r²SCAN+rVV10 gives the band of the antisymmetric Si-Cl stretch of Cl bonded to Si (2 modes per cell) at the reacting site after the step Si-H* + SiCl4 → Si-SiCl3* + HCl on H/Si(100)-(2×1) at 1 ML coverage (one H on each dimerized Si) (1.2 nm² cell) (remark: the product may have lower forms) a mean length of the bonds involved in the stretch of 2.047 Å and a longitudinal interatomic force constant (Cartesian IFC) of the bond of 14.6 eV/Å². rev-vdW-DF2 predicts that the band of the antisymmetric Si-O stretch of O bonded to two Si (one mode per cell) at the reacting site after the step O-H* + SiMe3Cl → O-SiMe3* + HCl on amorphous SiO2 with a surface OH density of 4.1 nm⁻² (1.5 nm² cell) (remark: one small patch, and a learned potential made the glass; the product may have lower forms) has a mean length of the bonds involved in the stretch of 1.627 Å.